| formula | theory | remark | computed energy gap including band tails [eV] |
|---|---|---|---|
| amorphous Si44Y28Mg20Ti8 oxynitride with 36% N | HSE06 | a learned potential made the glass | 3.50 |